[r²SCAN+DMFT at 600 K with no U on the anions] Al2Ti5N3 (R-3m): weight of the conductivity under 0.5 eV by DMFT, as a share of the bands' = 97 %, daylight transmittance of a metal's 10 nm film by DMFT = 24 %, solar absorptance of a flat surface by DMFT = 44 %, absorption coefficient at 5000 nm by DMFT = 27.0 per μm, reflectance at 5000 nm by DMFT = 85 %, paramagnet's gap in DMFT's optics = 0.0 eV